First-principles data

Calculations on a bilayer of PtSSe (S-Pt-Se from the bottom) on GaS in AbbA AbC stacking (sites lettered from the bottom, anions in capitals, strained to a common lattice) with r2SCAN+rVV10 (remark: not checked against measurements) yield an E_rel vs. AbbA BcA stacking of 81.78 meV per unit cell, a vertical separation between the closest atomic planes of neighboring layers of 3.769 Å and an electrostatic potential step Δφ across the slab (vacuum above minus below) of 671.3 mV.